LiGaSTe (space group P3m1, No. 156) by HSE06+D3(BJ) (remark: doubtful: it includes the strain energy of another functional's geometry) => heat of formation -0.47 eV atom⁻¹
elpasolite K$_2$LiAlH$_6$ by r²SCAN => heat of formation -0.37 eV atom⁻¹
NiSnBiSb (space group Pm, No. 6) by mBEEF (remark: doubtful: it includes the strain energy of another functional's geometry) => heat of formation 0.15 eV atom⁻¹
ordered Hf$_{0.5}$Ti$_{1.5}$N (space group P4mm, No. 99) by rSCAN (remark: doubtful: it includes the strain energy of another functional's geometry) => heat of formation -1.38 eV atom⁻¹
Fe$_2$S$_3$N (space group C2/m, No. 12), C2/m atomic arrangement with 0% mixed pairs by r²SCAN => heat of formation -0.14 eV atom⁻¹
Ga$_3$B$_3$As$_4$Sb$_2$ (space group P3m1, No. 156) by MACE-MPA-0 (machine-learned potential) => heat of formation 0.15 eV atom⁻¹
HfScAl (space group P63/mmc) by r²SCAN => heat of formation -0.26 eV atom⁻¹
CaTiN$_2$ (space group P3m1, No. 156) by HSE (remark: doubtful: it includes the strain energy of another functional's geometry) => heat of formation -1.20 eV atom⁻¹
ordered PbHgS$_{0.5}$Te$_{1.5}$ (space group P3m1, No. 156) by r²SCAN => heat of formation -0.22 eV atom⁻¹
NpZn3 (space group Pm-3m) by GGA-PBEsol (remark: not the ground state) => heat of formation 0.44 eV atom⁻¹
NiAg2Cu4 (space group R3m) by r²SCAN => heat of formation 0.14 eV atom⁻¹
Ta$_7$Pd$_6$ (space group R$\bar{3}$m, No. 166) by GGA-PBEsol => heat of formation -0.22 eV atom⁻¹